First-principles data

Mo native oxide, modeled as a-MoO3 with 4.1 OH/nm², reaction Ru(EtCp)(NC4H4) → C11H12NRu* + H* (by C-H scission; Ru(EtCp)(NC4H4) = (ethylcyclopentadienyl)(pyrrolyl)ruthenium), 10 Pa gas pressure, 1.46 nm² cell
functional: transition-state theory on r2SCAN+rVV10
remark: this method missed its lab check on sticking probabilities; an upper limit; from a constrained structure, not a true saddle; its electronic state is in doubt; one patch of a glass that a learned potential made; with estimated vibrations
log10(r_net / s⁻¹) per site at 150 °C, competing reactions neglected: -21.3
log10(r_net / s⁻¹) per site at 250 °C, competing reactions neglected: -16.1
log10(r_net / s⁻¹) per site at 350 °C, competing reactions neglected: -13.7
log10(r_net / s⁻¹) per site at 450 °C, competing reactions neglected: -12.0